Calculated properties

Within rev-vdW-DF2//r²SCAN+rVV10, a neutral In atom on Ge's site in H-covered Ge(001)-2×1 (1.28 nm² supercell) (remark: r2SCAN+rVV10 missed its lab check) is found to have a segregation energy from the ninth atomic layer to the top atomic layer (negative if favourable) of -0.15 eV, a segregation energy from the ninth atomic layer to the second atomic layer (negative if favourable) of -0.08 eV, a segregation energy from the ninth atomic layer to the third atomic layer (between the dimer rows) (negative if favourable) of -0.31 eV, a segregation energy from the ninth atomic layer to the third atomic layer (under a dimer row) (negative if favourable) of 0.29 eV, a segregation energy from the ninth atomic layer to the fourth atomic layer (between the dimer rows) (negative if favourable) of -0.13 eV and a segregation energy from the ninth atomic layer to the fourth atomic layer (under a dimer row) (negative if favourable) of 0.26 eV.